PBEsol predicts that Mg5In(10-10) [#189] (9.6 Å slab) has an average nearest-neighbor distance of 3.095 Å, a z_max − z_min of the slab's atomic positions of 7.951 Å and a minimum nearest-neighbour distance of 3.083 Å.

PBE predicts that Ta2O5(010) [#59] (13.1 Å slab) has an average nearest-neighbor distance of 1.927 Å, a z_max − z_min of the slab's atomic positions of 11.08 Å and a minimum nearest-neighbour distance of 1.885 Å.

PBE gives La4N2Se3(100) [#58] (10.8 Å slab) an average nearest-neighbor distance of 2.585 Å, a z_max − z_min of the slab's atomic positions of 11.73 Å and a minimum nearest-neighbour distance of 2.289 Å.

LDA gives ordered Ga0.8Al0.2P(11-20) [#160] (5.7 Å slab) an average nearest-neighbor distance of 2.319 Å, a z_max − z_min of the slab's atomic positions of 4.235 Å and a minimum nearest-neighbour distance of 2.299 Å.

PBEsol predicts that the (110) surface of YSc2N3 [I4/mmm] (6.9 Å film) has an average nearest-neighbor distance of 2.205 Å, a z_max − z_min of the slab's atomic positions of 4.803 Å and a minimum nearest-neighbour distance of 2.146 Å.

PBEsol predicts that the (001) surface of TaNb2C3 [I4/mmm] (6.7 Å film) has an average nearest-neighbor distance of 2.151 Å, a z_max − z_min of the slab's atomic positions of 4.569 Å and a minimum nearest-neighbour distance of 2.075 Å.

PBEsol predicts that the (010) surface of CoNiB [Ima2] (9.8 Å film) has an average nearest-neighbor distance of 2.014 Å, a z_max − z_min of the slab's atomic positions of 8.851 Å and a minimum nearest-neighbour distance of 1.903 Å.

PBEsol predicts that MoSi3C4(11-20) [#156] (7.7 Å slab) has an average nearest-neighbor distance of 1.850 Å, a z_max − z_min of the slab's atomic positions of 6.475 Å and a minimum nearest-neighbour distance of 1.760 Å.

r²SCAN gives PbCdSeTe(11-20) [#160] (6.4 Å slab) an average nearest-neighbor distance of 2.760 Å, a z_max − z_min of the slab's atomic positions of 5.275 Å and a minimum nearest-neighbour distance of 2.630 Å.

rev-vdW-DF2 predicts that a sheet of GeBi2Te4 [#166] (2 layers thick) has an average nearest-neighbor distance of 3.042 Å, a height difference Δz between the highest and lowest atoms of 24.93 Å and an average layer-to-layer distance of 13.88 Å.

PBEsol gives BiPd(10-10) [#194] (11.1 Å slab) an average nearest-neighbor distance of 2.789 Å, a z_max − z_min of the slab's atomic positions of 9.473 Å and a minimum nearest-neighbour distance of 2.777 Å.

PBE gives the (100) surface of Pb5SeTe4 [C2/m] (6.6 Å film) an average nearest-neighbor distance of 2.976 Å, a z_max − z_min of the slab's atomic positions of 5.305 Å and a minimum nearest-neighbour distance of 2.736 Å.

r²SCAN gives NbWSi4(100) [#65] (6.9 Å slab) an average nearest-neighbor distance of 2.563 Å, a z_max − z_min of the slab's atomic positions of 4.736 Å and a minimum nearest-neighbour distance of 2.499 Å.

LDA gives the (11-20) surface of LaCo2Ge [R-3m] (8.1 Å film) an average nearest-neighbor distance of 2.395 Å, a z_max − z_min of the slab's atomic positions of 6.460 Å and a minimum nearest-neighbour distance of 2.307 Å.

PBE+D3(BJ) gives a sheet of TaNbS2Se2 [#12] (2 layers thick) an average nearest-neighbor distance of 2.508 Å, a height difference Δz between the highest and lowest atoms of 9.643 Å and an average layer-to-layer distance of 6.200 Å.

r²SCAN predicts that MgHg2STe2(11-20) [#156] (6.7 Å slab) has an average nearest-neighbor distance of 2.603 Å, a z_max − z_min of the slab's atomic positions of 5.104 Å and a minimum nearest-neighbour distance of 2.370 Å.